Computed values

When an AbC BcA parallel bilayer, CdI₂-type ZnBr₂ on PtSe₂ (site order bottom to top, uppercase = anion, coherently strained layers) is calculated with DFT (LDA) (remark: not checked against measurements), the calculated band gap is 1.40 eV.